{"compound": "C14H13N3O", "space_group": "P2_1", "method": "r2SCAN+rVV10 shifted to the HSE06 gap", "index of refraction along b at a wavelength of 589 nm": 1.71, "refractive index n for 589 nm light polarised nearly normal to the b–c plane": 1.88, "index of refraction at 589 nm for light polarized 3° from the c-axis": 2.04}
{"compound": "SnMnSbO6", "space_group": "C2/c", "method": "r2SCAN+U", "5s-projected electron count per Sb site in the occupied bands": 0.7, "band center ε_5s − E_VBM of occupied Sb states [eV]": -8.44, "5p-projected electron count per Sb site in the occupied bands": 1.0, "band center ε_5p − E_VBM of occupied Sb states [eV]": -4.97, "2p-projected electron count per O site in the occupied bands": 5.0, "band center ε_2p − E_VBM of occupied O states [eV]": -2.94}
{"compound": "Au2Pd3Zr", "space_group": "Cmmm", "method": "DFT (r2SCAN)", "C44 [GPa]": 78.5, "C55 [GPa]": 87.5, "C66 [GPa]": 69.0}
{"compound": "In2Ni3Ca", "space_group": "P6/mmm", "method": "DFT (r2SCAN)", "bulk modulus K [GPa]": 98}
{"compound": "V2Li3O4F2", "space_group": "P2_1/m", "method": "r2SCAN+U", "mh* (∥ a) [m0]": 1.1, "hole mass along the b-axis [m0]": 2.8}
{"compound": "BiIn3", "space_group": "I4/mmm", "method": "r2SCAN+rVV10", "Bader partial charge averaged over In sites [e]": 0.09, "Bader partial charge averaged over Bi sites [e]": -0.27}
{"compound": "Ag4IrY5", "space_group": "P4/mmm", "method": "DFT (r2SCAN)", "formation energy [eV/atom]": -0.4}
{"compound": "zinc-blende copper monochloride", "measured": "band gap 3.4 eV (sphalerite, 4.2 K, direct)", "method": "hybrid DFT (HSE06)", "calculated energy band gap [eV]": 2.4}